DFT results

* V6Cr5In (space group Immm, no. 71): DFT-r2SCAN energy of formation 0.11 eV/atom
* Ag8Cu (space group P-3m1, no. 164): SevenNet-l3i5 (machine-learned potential) elastic constant C44 20.56 GPa, Poisson's ratio (Hill average) 0.387, longitudinal speed of sound in a polycrystal 3.614 km/s, transverse speed of sound in a polycrystal 1.553 km/s, elastic Debye temperature 201.5 K